First-principles data

| compound | system | functional | remark | result |
|---|---|---|---|---|
| AlN | V_N-Sc_Al, most favourable atomic arrangement for each defect charge | HSE06 | not checked against measurements | transition level ε(1−/0) measured from the VBM 4.23 eV; ∂(ε(0/-1) − E_VBM)/∂P 9 meV/GPa; d[EC − ε(0/-1)]/dP 35 meV/GPa |
| CH3OH/Mo(321) with 1.8 acac nm⁻² preadsorbed | 1.67 nm² cell, acac: acetylacetonate | r2SCAN+rVV10//rev-vdW-DF2 | the same calculation in rev-vdW-DF2 missed its lab check on clean surfaces; the layer has a lower arrangement that the search missed | adsorption energy, with more negative values meaning stronger binding -1.24 eV |
| Si0.5Ge0.5(100)-(2×1), with one Cl on each dimer atom | etch step (*Si)2SiCl2 + HCl(g) → (*Si)SiCl3 + *SiH (HCl breaking the Si-Si back bond; once the site has reacted with 1 Cl2), at the Si that starts bonded to Cl at 2.04, Cl at 2.06, Si at 2.33 and Si at 2.33 Å, whose 2.33 Å bond breaks, 1.22 nm² cell | r2SCAN+rVV10 | includes the strain of a crowded layer; one random arrangement of the alloy | equilibrium length of the product's new Si-Cl bond 2.04 Å; equilibrium length of the product's new Si-H bond 1.48 Å |
| reaction Ir(C2H4)2(Cp)* → Ir(C2H4)2* + (Cp)* on Ir(111) precovered with 5.6 CO per nm² | surface cell area 1.61 nm² | r2SCAN+rVV10//rev-vdW-DF2 | the same calculation in rev-vdW-DF2 missed its lab check on clean surfaces' barriers; any barrier to entering the layer is left out; DFT didn't follow the whole path | energy of the activated complex relative to the reactant in the gas phase -0.66 eV |
| the gas-phase abstraction Ti(CH3CH(CH3)O)4 + OH → Ti(CH3CH(CH2)O)(CH3CH(CH3)O)3 + H2O | - | PBE0-D3(BJ)//ωB97X-D3(BJ) | the same calculation in ωB97M-V missed its lab check on transition metals' reaction enthalpies | reaction enthalpy ΔHr (298 K) -62.6 kJ/mol |
| bare W(110) | band of the W-O stretch of O bonded to Mo and W (mixed with the Mo-O stretch of O bonded to Mo and W; one mode per cell) at the reacting site before the step MoO2Cl* → MoO2* + Cl* (earlier: MoO2Cl2 dissociates at its bond to Cl), 1.1 nm² cell | r2SCAN+rVV10 | such values missed their lab check in r2SCAN+rVV10; other bonds also changed, which the equation doesn't show | harmonic vibrational frequency 477 cm^-1 |
| transfer of one hydrogen atom from SiH3Cl* to the surface, leaving SiH2Cl*, on CoSi(100) (Co/Si-terminated, 3.4 preadsorbed CH2CHCH2/nm²) | surface cell area 1.17 nm² | optB88-vdW//rev-vdW-DF2 | the same calculation in rev-vdW-DF2 missed its lab check on clean surfaces' barriers; the layer rearranges into a higher form than its reference, and a lower one may exist | reverse reaction barrier with respect to separately adsorbed products 0.52 eV; energy of the activated complex relative to the reactant in the gas phase -0.68 eV; change in transition-state energy from the clean surface, with both energies relative to the gas 0.44 eV |
| hydroxylated monoclinic HfO2(-111) slab carrying 2.3 bridging and 2.3 terminal OH groups per square nanometer | band of the antisymmetric Si-Cl stretch of Cl bonded to Hf and Si (one mode per cell) at the reacting site after the step O-H* + Si(nPr)Cl3 → O-Si(nPr)Cl2* + HCl, cell area 1.3 nm² | r2SCAN+rVV10 | not checked against measurements; the product may have lower forms | IR intensity per cell with the field normal to the surface 3.6 km/mol |